Computed values

When the interface between NiGe and Ga2AsP(110) is calculated with r²SCAN, the interface energy is 1.15 J m-2.
When the interface between Y2In and In2AsP(001) is calculated with r²SCAN, the interface energy is -1.82 J m-2.
We ran r²SCAN on the interface between V3Sn and Si(111) and found that its interface energy is 0.07 J m-2.
We ran r²SCAN on the interface between Be5Au and SiGe(001) and found that its interface energy is 1.19 J m-2.
We ran r²SCAN on the interface between PdH and Si(001) and found that its interface energy is -0.90 J m-2.
We ran r²SCAN on the interface between Ba and ZnTe(110) and found that its interface energy is -3.04 J m-2.
We ran r²SCAN on the interface between RhIn and GaN(000-1) and found that its interface energy is 1.55 J m-2.
When the interface between TaSi2 and Si(001), with Al segregated at the interface is calculated with r²SCAN, the interface energy is 1.54 J m-2.
We ran r²SCAN on the interface between AuSn and InGaP2(001) and found that its interface energy is 0.58 J m-2.
When the interface between TaNi3 and ZnSe(110) is calculated with r²SCAN, the interface energy is 1.41 J m-2.
We ran r²SCAN on the interface between YSe and Si(110) and found that its interface energy is 0.45 J m-2.
When the interface between Cr and InP(110) is calculated with r²SCAN, the interface energy is 1.00 J m-2.
We ran r²SCAN on the interface between Mo5Si3 and CdTe(001) and found that its interface energy is 1.58 J m-2.
We ran r²SCAN on the interface between Ag and InAlAs2(110) and found that its interface energy is 0.75 J m-2.
We ran r²SCAN on TiSi on Si(111), with segregated Ag and found that its interface energy is 1.46 J m-2.
We ran r²SCAN on Pd3Sn on AlGaN2(0001) and found that its interface energy is 1.02 J m-2.
When the interface between Cr3Si and Si(001), with Li segregated at the interface is calculated with r²SCAN, the interface energy is 1.60 J m-2.
We ran r²SCAN on Zr2Cu on β-Ga2O3(100) and found that its interface energy is -4.76 J m-2.
When ZrN on 6H-SiC(000-1) is calculated with r²SCAN, the interface energy is 1.10 J m-2.
We ran r²SCAN on the interface between α-FeSi2 and Si(110), with P segregated at the interface and found that its interface energy is 1.13 J m-2.
When Ti3SiC2 on diamond(001) is calculated with r²SCAN, the interface energy is 0.32 J m-2.
We ran r²SCAN on the interface between TiC and ZnS(001) and found that its interface energy is -0.08 J m-2.
We ran r²SCAN on the interface between RhGe and ZnS(001) and found that its interface energy is 1.33 J m-2.
When Er5Si3 on InGaAs2(001) is calculated with r²SCAN, the interface energy is -0.87 J m-2.